Computed values

r2SCAN+U run on uvarovite (Ca3Cr2Si3O12), 300 K finished: phononic part of the thermal conductivity = 9.9 W/m-K, kL (no isotope scattering) = 10 W/m-K, κL at 100 nm grain size = 5.9 W/m-K, lattice thermal diffusivity = 3.8 mm²/s, CV = 2.60 MJ/(m³ K), heat-capacity-weighted anharmonic linewidth (% of frequency) = 0.83